Simulation summary

With HSE06, we obtain for Mg2Zn2STe3 in Pmm2 (uniaxially strained by +3% along [100]) a theoretical bandgap energy of 2.13 eV.
Calculations on KLiTe in Pnma with HSE06 yield a theoretical bandgap energy of 3.33 eV.
Calculations on Y3AlO in Pm-3m with BEEF-vdW yield a theoretical bandgap energy of 0.00 eV.
With r2SCAN, we obtain for SrRhCl6 in R-3m (remark: doubtful: it relaxed to a cell whose proportions differ from the given one's by over 8%) a theoretical bandgap energy of 0.00 eV.